Simulation summary

A surface Rh atom (bonded to 9 Rh, and to N and Zr of the adsorbate; 0.2 Å above the adsorbate-free surface's top heavy atom; one of 3 alike) beside intact adsorbed Zr(NMe2)4 on bare Rh(111) (coverage 1.01 per nm²) was studied in r2SCAN+rVV10, where its shortest Rh–Rh bond equals 2.64 Å, its longest Rh-Rh bond distance equals 2.84 Å, its distance from surface Rh to the bonded N atom of the adsorbate equals 2.17 Å and its distance from surface Rh to the bonded Zr atom of the adsorbate equals 2.83 Å.
Within r2SCAN + spin-orbit coupling, B2 CdSc (structure optimized with r2SCAN) is found to have a ballistic conductance per unit area across the (001) plane of 0.562 ×10¹⁵ S/m², a ballistic conductance per unit area across the (110) plane of 0.648 ×10¹⁵ S/m² and a ballistic conductance per unit area across the (111) plane of 0.675 ×10¹⁵ S/m².
w-GaN:Sc with Sc at 41.7% of cation sites ((0001) film, +2% biaxial strain, one Ga28Sc20N48 SQS) was studied in r2SCAN (remark: not checked against measurements), where its unit-cell parameter a equals 3.404 Å and its lattice constant c equals 5.065 Å.
Ni2Ge in P63/mmc (r2SCAN structure) was studied in LAK + Boltzmann transport with a constant mean free path (remark: the same calculation in r2SCAN missed its lab check; the lattice has imaginary phonons at 295 K in one or more functionals), where its ordinary Hall coefficient R0 at 295 K in a weak field parallel to a (negative for electron-like carriers) equals 0.560 ×10⁻¹⁰ m³/C, its initial slope dρ_H/dB of the ordinary Hall resistivity at 295 K for B ∥ c (negative if electron-like) equals 1.05 ×10⁻¹⁰ m³/C and its 295 K ordinary Hall coeff. (low field, avg. over directions, − for electrons, + for holes) equals 0.723 ×10⁻¹⁰ m³/C.
the gas-phase formation of SiHI2CH2CH3 and ZnH(C2H5) from SiH2I2 and Zn(C2H5)2 via ligand exchange was studied in ωB97X-D3(BJ), where its Si–C internuclear separation for the new bond in the first-listed product equals 1.86 Å, its Si–C Mayer bond order in the first product (new bond) equals 1.11, its Hirshfeld charge of Si in the first product equals 0.27 e, its length of the newly formed Zn–H bond in the second product equals 1.54 Å, its BO_Mayer(Zn–H) of the new bond in product 2 equals 0.94 and its Hirshfeld (stockholder) charge on the second product's Zn atom equals 0.41 e.
the third transition state in the aqueous cleavage of the Si-N bond of Si(NHSiH3)3-NH2 (a cluster model of silicon nitride) by F⁻ (3 further explicit waters, etchant at 1 mol/L, associative path; at this point: Si-N breaks) was studied in B3LYP-D4/C-PCM, where its internuclear distance of the scissile Si–N bond to the leaving group equals 2.745 Å and its imag. freq. (abs. value) equals 99 1/cm.
Within RPBE, S substituting for Co at the coincidence interface of CoAl(110) with Si-terminated 3C-SiC(111) (one solute atom per 0.90 nm², matched at 8:11 surface cells, rotated by 12.4°, SiC strained by 3.1% and -3.3%) (remark: the same calculation in r2SCAN missed its lab check; an idealized interface, with no sites tried inside the SiC; the host has moments that may be an artifact; the interface was relaxed in a higher electronic state) is found to have a Rice-Wang change in work of separation per solute atom, solute on the CoAl fracture surface (negative if embrittling) of -1.47 eV.
dissociative electron capture by gaseous TiH2Cl to give TiH2⁻ and atomic chlorine was studied in PBE0-D3(BJ)//ωB97X-D3(BJ) (remark: not checked against measurements; a ground state's spin is unsure), where its thermochemical threshold at 0 K equals 3.99 eV.